First-principles data

Formula & Case & Method & Remark & Result \\
\hline
an isolated pair of neutral Mg and K atoms & lowest electronic state found, relative to the separate atoms & scalar-relativistic PBE0 & not checked against measurements & interaction energy (1.5 Å apart) 13.11 eV; interaction energy (1.6 Å apart) 9.773 eV; interaction energy (1.8 Å apart) 5.843 eV; interaction energy (2 Å apart) 3.750 eV; interaction energy (2.2 Å apart) 2.485 eV; interaction energy (2.4 Å apart) 1.651 eV \\
two-atom system of uncharged Ba and Re in free space & state: lowest found, energy reference: free atoms & scalar-relativistic r2SCAN & not checked against measurements & interaction energy (0.9 Å apart) 508.6 eV; interaction energy (1 Å apart) 320.2 eV; interaction energy (1.1 Å apart) 203.3 eV \\
two-atom system of uncharged N and Re in free space & state: lowest found, energy reference: free atoms & scalar-relativistic PBE0 & not checked against measurements; lacks spin-orbit coupling, which matters here & interaction energy (0.8 Å apart) 134.2 eV; interaction energy (0.9 Å apart) 74.39 eV; interaction energy (1 Å apart) 40.11 eV; interaction energy (1.1 Å apart) 20.11 eV; interaction energy (1.2 Å apart) 8.302 eV; interaction energy (1.3 Å apart) 1.216 eV \\
an isolated pair of neutral Cl and Ga atoms & lowest electronic state found, relative to the separate atoms & scalar-relativistic PBE0 & not checked against measurements & interaction energy (1.8 Å apart) -2.992 eV; interaction energy (2 Å apart) -4.458 eV \\
two-atom system of uncharged Os and Pb in free space & state: lowest found, energy reference: free atoms & scalar-relativistic CCSD(T) & not checked against measurements; lacks spin-orbit coupling, which matters here; less sure, as one determinant describes the pair poorly & interaction energy (2.4 Å apart) -2.488 eV \\
two-atom system of uncharged Al and Se in free space & state: lowest found, energy reference: free atoms & scalar-relativistic r2SCAN & not checked against measurements & interaction energy (1.2 Å apart) 33.09 eV; interaction energy (1.3 Å apart) 21.19 eV; interaction energy (1.4 Å apart) 12.66 eV; interaction energy (1.5 Å apart) 6.631 eV; interaction energy (1.6 Å apart) 2.467 eV; interaction energy (1.8 Å apart) -2.093 eV \\
an isolated pair of neutral Ne and Sr atoms & lowest electronic state found, relative to the separate atoms & scalar-relativistic r2SCAN & not checked against measurements & interaction energy (3 Å apart) 0.119 eV; interaction energy (3.25 Å apart) 0.079 eV; interaction energy (3.5 Å apart) 0.051 eV \\
an isolated pair of neutral Sn and La atoms & lowest electronic state found, relative to the separate atoms & scalar-relativistic r2SCAN & not checked against measurements; r2SCAN's free La atom has a configuration that isn't the lowest in CCSD(T) & interaction energy (1.2 Å apart) 137.0 eV; interaction energy (1.3 Å apart) 94.73 eV; interaction energy (1.4 Å apart) 66.00 eV; interaction energy (1.5 Å apart) 45.78 eV; interaction energy (1.6 Å apart) 31.39 eV; interaction energy (1.8 Å apart) 13.84 eV \\
two-atom system of uncharged Ge and Pt in free space & state: lowest found, energy reference: free atoms & scalar-relativistic LDA & not checked against measurements & interaction energy (0.8 Å apart) 504.3 eV; interaction energy (0.9 Å apart) 307.5 eV \\
two-atom system of uncharged Sb and La in free space & state: lowest found, energy reference: free atoms & scalar-relativistic Hartree-Fock & not checked against measurements & interaction energy (2.4 Å apart) 1.046 eV; interaction energy (2.6 Å apart) -0.034 eV \\
two-atom system of uncharged N and Na in free space & state: lowest found, energy reference: free atoms & scalar-relativistic r2SCAN & not checked against measurements & interaction energy (0.07 Å apart) 10036.0 eV; interaction energy (0.1 Å apart) 5970.1 eV; interaction energy (0.125 Å apart) 4187.9 eV; interaction energy (0.15 Å apart) 3081.7 eV; interaction energy (0.2 Å apart) 1860.3 eV; interaction energy (0.25 Å apart) 1229.2 eV \\
two-atom system of uncharged Ni and Sn in free space & state: lowest found, energy reference: free atoms & scalar-relativistic CCSD(T) & not checked against measurements; less sure, as one determinant describes the pair poorly & interaction energy (2.2 Å apart) -1.957 eV \\
two-atom system of uncharged Y and W in free space & state: lowest found, energy reference: free atoms & scalar-relativistic PBE0 & not checked against measurements & interaction energy (0.8 Å apart) 593.7 eV; interaction energy (0.9 Å apart) 361.7 eV; interaction energy (1 Å apart) 222.7 eV \\
an isolated pair of neutral V and Cr atoms & lowest electronic state found, relative to the separate atoms & scalar-relativistic PBE0 & not checked against measurements & interaction energy (0.2 Å apart) 10323.7 eV; interaction energy (0.25 Å apart) 6372.6 eV; interaction energy (0.3 Å apart) 4082.3 eV; interaction energy (0.35 Å apart) 2730.2 eV; interaction energy (0.4 Å apart) 1907.8 eV; interaction energy (0.45 Å apart) 1387.2 eV \\
two-atom system of uncharged Ca and Pb in free space & state: lowest found, energy reference: free atoms & scalar-relativistic r2SCAN & not checked against measurements; lacks spin-orbit coupling, which matters here & interaction energy (1 Å apart) 192.7 eV; interaction energy (1.1 Å apart) 130.2 eV; interaction energy (1.2 Å apart) 89.13 eV; interaction energy (1.3 Å apart) 61.39 eV; interaction energy (1.4 Å apart) 42.39 eV; interaction energy (1.5 Å apart) 29.30 eV \\
two-atom system of uncharged He and Ir in free space & state: lowest found, energy reference: free atoms & scalar-relativistic PBE0 & not checked against measurements & interaction energy (0.1 Å apart) 9430.6 eV; interaction energy (0.125 Å apart) 6433.1 eV; interaction energy (0.15 Å apart) 4583.7 eV; interaction energy (0.2 Å apart) 2534.7 eV; interaction energy (0.25 Å apart) 1543.0 eV; interaction energy (0.3 Å apart) 1011.5 eV \\
two-atom system of uncharged Si and Os in free space & state: lowest found, energy reference: free atoms & scalar-relativistic MP2 & not checked against measurements; lacks spin-orbit coupling, which matters here & interaction energy (0.9 Å apart) 186.7 eV; interaction energy (1 Å apart) 115.3 eV; interaction energy (1.1 Å apart) 71.18 eV; interaction energy (1.2 Å apart) 43.55 eV; interaction energy (1.3 Å apart) 26.91 eV; interaction energy (1.4 Å apart) 15.34 eV \\
two-atom system of uncharged Cd and Xe in free space & state: lowest found, energy reference: free atoms & scalar-relativistic r2SCAN & not checked against measurements & interaction energy (2.4 Å apart) 2.284 eV; interaction energy (2.6 Å apart) 1.288 eV; interaction energy (2.8 Å apart) 0.725 eV; interaction energy (3 Å apart) 0.402 eV; interaction energy (3.25 Å apart) 0.184 eV; interaction energy (3.5 Å apart) 0.076 eV \\
two-atom system of uncharged Na and Sc in free space & state: lowest found, energy reference: free atoms & scalar-relativistic MP2 & not checked against measurements & interaction energy (0.9 Å apart) 87.33 eV; interaction energy (1 Å apart) 61.09 eV; interaction energy (1.1 Å apart) 42.21 eV; interaction energy (1.2 Å apart) 29.05 eV; interaction energy (1.3 Å apart) 20.15 eV; interaction energy (1.4 Å apart) 13.99 eV \\
two-atom system of uncharged V and Kr in free space & state: lowest found, energy reference: free atoms & scalar-relativistic r2SCAN & not checked against measurements; r2SCAN's free V atom has a configuration that isn't the lowest in CCSD(T) & interaction energy (1.5 Å apart) 17.68 eV; interaction energy (1.6 Å apart) 11.97 eV; interaction energy (1.8 Å apart) 5.349 eV; interaction energy (2 Å apart) 2.294 eV; interaction energy (2.2 Å apart) 0.934 eV; interaction energy (2.4 Å apart) 0.356 eV \\
an isolated pair of neutral Ne and Hg atoms & lowest electronic state found, relative to the separate atoms & scalar-relativistic CCSD(T) & not checked against measurements & interaction energy (2 Å apart) 1.993 eV; interaction energy (2.2 Å apart) 0.996 eV; interaction energy (2.4 Å apart) 0.499 eV; interaction energy (2.6 Å apart) 0.246 eV; interaction energy (2.8 Å apart) 0.116 eV; interaction energy (3 Å apart) 0.050 eV \\
two-atom system of uncharged Ar and Sr in free space & state: lowest found, energy reference: free atoms & scalar-relativistic r2SCAN & not checked against measurements & interaction energy (0.6 Å apart) 740.9 eV; interaction energy (0.7 Å apart) 467.4 eV; interaction energy (0.8 Å apart) 309.6 eV; interaction energy (0.9 Å apart) 208.2 eV; interaction energy (1 Å apart) 140.2 eV; interaction energy (1.1 Å apart) 96.60 eV \\
isolated neutral Na–Na diatomic system & state: lowest found, energy reference: free atoms & scalar-relativistic MP2 & not checked against measurements & interaction energy (1.4 Å apart) 5.841 eV; interaction energy (1.5 Å apart) 4.022 eV; interaction energy (1.6 Å apart) 2.835 eV; interaction energy (1.8 Å apart) 1.447 eV; interaction energy (2 Å apart) 0.669 eV; interaction energy (2.2 Å apart) 0.169 eV \\
an isolated pair of neutral B and Ge atoms & lowest electronic state found, relative to the separate atoms & scalar-relativistic PBE0 & not checked against measurements & interaction energy (0.1 Å apart) 11157.3 eV; interaction energy (0.125 Å apart) 7734.0 eV; interaction energy (0.15 Å apart) 5590.2 eV; interaction energy (0.2 Å apart) 3171.7 eV; interaction energy (0.25 Å apart) 1966.7 eV; interaction energy (0.3 Å apart) 1313.5 eV \\
two-atom system of uncharged N and Pd in free space & state: lowest found, energy reference: free atoms & scalar-relativistic MP2 & not checked against measurements & interaction energy (0.45 Å apart) 890.0 eV; interaction energy (0.5 Å apart) 662.1 eV; interaction energy (0.6 Å apart) 363.9 eV; interaction energy (0.7 Å apart) 198.8 eV; interaction energy (0.8 Å apart) 110.7 eV; interaction energy (0.9 Å apart) 62.99 eV \\
an isolated pair of neutral Cd and Cs atoms & lowest electronic state found, relative to the separate atoms & scalar-relativistic MP2 & not checked against measurements & interaction energy (0.45 Å apart) 4842.8 eV; interaction energy (0.5 Å apart) 3584.8 eV; interaction energy (0.6 Å apart) 2023.1 eV; interaction energy (0.7 Å apart) 1188.3 eV; interaction energy (0.8 Å apart) 749.7 eV; interaction energy (0.9 Å apart) 477.3 eV \\
an isolated pair of neutral Si and Rb atoms & lowest electronic state found, relative to the separate atoms & scalar-relativistic CCSD(T) & not checked against measurements & interaction energy (1.3 Å apart) 36.48 eV; interaction energy (1.4 Å apart) 25.05 eV; interaction energy (1.5 Å apart) 17.35 eV; interaction energy (1.6 Å apart) 12.15 eV; interaction energy (1.8 Å apart) 6.141 eV; interaction energy (2 Å apart) 3.146 eV \\
isolated neutral Ne–Ne diatomic system & state: lowest found, energy reference: free atoms & scalar-relativistic CCSD(T) & the same calculation in r2SCAN missed its lab check on noble gases' repulsion below 80 eV & interaction energy (0.8 Å apart) 66.33 eV; interaction energy (0.9 Å apart) 50.97 eV; interaction energy (1 Å apart) 36.32 eV; interaction energy (1.1 Å apart) 23.84 eV; interaction energy (1.2 Å apart) 15.10 eV; interaction energy (1.3 Å apart) 9.513 eV \\
two-atom system of uncharged Kr and Ag in free space & state: lowest found, energy reference: free atoms & scalar-relativistic Hartree-Fock & not checked against measurements & interaction energy (2.2 Å apart) 2.125 eV; interaction energy (2.4 Å apart) 1.186 eV; interaction energy (2.6 Å apart) 0.705 eV; interaction energy (2.8 Å apart) 0.442 eV; interaction energy (3 Å apart) 0.287 eV \\
two-atom system of uncharged Li and Tc in free space & state: lowest found, energy reference: free atoms & scalar-relativistic MP2 & not checked against measurements & interaction energy (0.1 Å apart) 8804.9 eV; interaction energy (0.125 Å apart) 6072.4 eV; interaction energy (0.15 Å apart) 4392.5 eV; interaction energy (0.2 Å apart) 2566.4 eV; interaction energy (0.25 Å apart) 1667.4 eV; interaction energy (0.3 Å apart) 1142.9 eV \\
two-atom system of uncharged Ga and Cd in free space & state: lowest found, energy reference: free atoms & scalar-relativistic Hartree-Fock & not checked against measurements & interaction energy (0.7 Å apart) 692.2 eV; interaction energy (0.8 Å apart) 428.5 eV; interaction energy (0.9 Å apart) 273.2 eV; interaction energy (1 Å apart) 174.4 eV; interaction energy (1.1 Å apart) 109.1 eV; interaction energy (1.2 Å apart) 69.11 eV \\
an isolated pair of neutral Li and Ni atoms & lowest electronic state found, relative to the separate atoms & scalar-relativistic ωB97M-V & not checked against measurements & interaction energy (0.3 Å apart) 713.8 eV; interaction energy (0.35 Å apart) 480.7 eV; interaction energy (0.4 Å apart) 336.9 eV; interaction energy (0.45 Å apart) 244.1 eV; interaction energy (0.5 Å apart) 181.2 eV; interaction energy (0.6 Å apart) 103.3 eV \\